Computed values

At the HSE06 hybrid DFT level, a C atom (bonded to 3 Si at 1.84 Å; 0.0 Å from the defect's centre; 0.8 Å into the 4H-SiC from the interface) at a C dangling bond (backed by three Si) (charge 0; spin moment 1 μB; 0.8 Å into the 4H-SiC from the interface) in a stack of 4H-SiC(112̄0) surface covered with nitrided SiO₂ (remark: one small model of the interface) shows a ground-state intrinsic atomic orbital (IAO) charge on the carbon atom of -0.87 e.

At the HSE06 hybrid DFT level, an added C atom (bonded to 1 O at 1.18 Å and 2 Zn at 2.15 to 2.21 Å; 2.2 Å into the amorphous InGaZn4O7 from the interface) at C on O's site with added H (charge +4; spin moment 1 μB; 1.6 Å into the amorphous InGaZn4O7 from the interface) in a stack of amorphous Al₂O₃/amorphous InGaZn₄O₇ heterostructure (remark: one small model of the interface; includes a wider rearrangement of the stack; a lower structure may be missing) shows a ground-state intrinsic atomic orbital (IAO) charge on the carbon atom of -0.25 e.